HfO2 [Pca21], Si on Hf's site next to Ti on Hf's site, charge +1, spin 1/2, about C1 symmetry, nucleus: Hf with 7 O at 2.00 to 2.47 Å, 2.47 Å from the atom with the most spin; hybrid DFT (HSE06) (remark: a lower, rearranged state exists; the electron may be partly the host's own); atomic spin population (Voronoi partitioning): -0.005 electrons; d-orbital spin population in the atom's PAW sphere: -0.004 electrons
4H-silicon carbide, Ge substituting for Si complexed with B substituting for C (GeSi–BC), 4H polytype, charge +1, spin 1, on the hexagonal site of Si and the quasi-cubic site of C, about C1 symmetry, nucleus: Ge with 3 C at 1.94 to 1.96 Å and 1 B at 2.04 Å, part of the defect, 2.04 Å from the atom with the most spin; DD-PBE0 on HSE06 geometries (remark: the ground state is unsure); atomic spin population (Voronoi partitioning): 0.080 electrons
Si (silicon), interstitial Cu complexed with Sn on a lattice site (Cu_{i}–Sn_{Si}), charge 0, spin 1/2, about C2v symmetry, nucleus: Cu with 9 Si at 2.44 to 2.79 Å and 1 Sn at 2.77 Å, part of the defect and with the most spin; hybrid DFT (HSE06) (remark: probably depends on the cell's size); atomic spin population (Voronoi partitioning): 0.102 electrons; PAW-sphere s spin population of the atom: 0.050 electrons; p-orbital spin population in the atom's PAW sphere: 0.003 electrons; d-orbital spin population in the atom's PAW sphere: -0.008 electrons